PBEsol run on Ru3Co2Ag5 in R-3m finished: formation energy = 0.79 eV per atom
GAM run on C12H4F4Cl2O2 in P-1 finished: computed smallest direct gap = 1.466 eV
BEEF-vdW run on Rh7Ag in Fm-3m finished: volume = 14.7 Å³ per atom
PBEsol run on Sc5SiSeS3 in Cm, -3.6% biaxial strain in the (010) plane, other dimensions held finished: density of states within about 0.2 eV of the Fermi level = 0.381 states/eV per atom, energy relative to the unstrained cell = 43.42 meV/atom, mean in-plane stress, positive in tension = -11.90 GPa
r2SCAN+D3(BJ) run on C4H12Br4CuN2 in C2/c, #15, at 3 GPa finished: volume = 10.5 Å³ per atom
r2SCAN run on intermetallic Sc2AuGa3 in P3m1, #156 finished: density of states within about 0.2 eV of the Fermi level = 0.228 states/eV per atom
HSE06+D3 run on LaLuCl2Br4 in C2 finished: mean distance from the La site to its 6 nearest neighbours = 2.893 Å
PBEsol run on silver gold indium antimonide (Ag7AuIn2Sb) in Cm, #8 finished: volume = 18.3 Å³ per atom
MACE-MPA-0 (machine-learned potential) run on hafnium niobium manganese germanide (HfNbMn3Ge4) in Fmm2, #42 finished: volume = 15.0 Å³ per atom
LAK run on chalcopyrite MgSiN2 in I-42d, #122, (001) plane strained biaxially by -2.4% finished: volume = 10.4 Å³ per atom
optB88-vdW run on La2CoLiC in P4/mmm finished: volume = 21.0 Å³ per atom
MS0 run on Mg2MnIBr5 in Cm, #8, collinear AFM, moments changing sign from one (010) plane to the next finished: largest spin moment on one atom = 4.528 μB
LDA run on Ni3Sn in P63/mmc finished: density of states within about 0.2 eV of the Fermi level = 0.551 states/eV per atom
PBEsol+SOC run on gadolinium scandium zinc nitride (GdSc2ZnN) in P4/mmm, #123 finished: density of states within about 0.2 eV of the Fermi level = 0.797 states/eV per atom, largest spin moment on one atom = 6.825 μB, largest orbital moment on one atom, in size = 0.019 μB
rMS-RPBEl run on calcium indium aluminum fluoride (CaInAlF6) in P312, #149 finished: formation energy = -3.06 eV per atom
PBEsol run on cadmium tantalum nitride (Cd2TaN3) in C2/m, #12 finished: volume = 12.4 Å³ per atom
HSE06+D3(BJ) run on C14H9I in Pnma, #62, at 1.5 GPa finished: computed band gap = 3.28 eV
PET-OMAD-S (machine-learned potential) run on Al5As2Sb3 in R-3m finished: formation energy = -0.07 eV per atom
PBEsol run on intermetallic Au5Cu3 in I4mm, #107, at 4 GPa finished: density of states within about 0.2 eV of the Fermi level = 0.273 states/eV per atom
SevenNet-0 (machine-learned potential) run on PbZn2SeTe2 in P3m1, #156 finished: elastic constant C44 = 4.18 GPa, Poisson's ratio (Hill average) = 0.386, longitudinal speed of sound in a polycrystal = 2.845 km/s, transverse speed of sound in a polycrystal = 1.224 km/s, elastic Debye temperature = 129.9 K
AM05 run on intermetallic YNiAlGa in Cmc21, #36 (remark: doubtful: it includes the strain energy of another functional's geometry) finished: formation energy = -0.67 eV per atom
r2SCAN run on Ta4MoRuC2N4 in Cm, #8 finished: lattice constant a = 10.23 Å, lattice constant b = 5.813 Å, lattice constant c = 5.380 Å, density = 12.00 g/cm³, mean distance to the nearest neighbour = 2.045 Å, β of the conventional cell = 120.0 °
OFR2 run on intermetallic AuCu2Ag in P4/mmm, #123 finished: density of states within about 0.2 eV of the Fermi level = 0.262 states/eV per atom, mean Fermi velocity = 8.848 10⁵ m/s
r2SCAN run on calcium iridium zinc oxide (Ca2IrZnO6) in R3, #146 (remark: doubtful) finished: mean electron effective mass = 1.50 electron masses